Calculated properties

- isolated neutral Ti–Zn atom pair, lowest electronic state found, the interaction energy over the bare nuclei's repulsion: scalar-relativistic r2SCAN (remark: not checked against measurements) screening function (0.5 Å apart) 0.0605, screening function (0.6 Å apart) 0.0381, screening function (0.7 Å apart) 0.0254, screening function (0.8 Å apart) 0.0177
- an isolated pair of neutral Ag and Tl atoms, lowest electronic state found, the interaction energy over the bare nuclei's repulsion: scalar-relativistic r2SCAN (remark: not checked against measurements; lacks spin-orbit coupling, which matters here) screening function (1.2 Å apart) 0.00298, screening function (1.3 Å apart) 0.00212, screening function (1.4 Å apart) 0.00150, screening function (1.5 Å apart) 0.00103, screening function (1.6 Å apart) 0.000707, screening function (1.8 Å apart) 0.000294